crystal & symmetry & method & net magnetization [μB per atom] \\
\hline
Sr3Ti2MoO9 & C2/m & r²SCAN+U & 0.0 \\
Ca6Ga2NF & Fm-3m & DFT-r2SCAN & 0.1 \\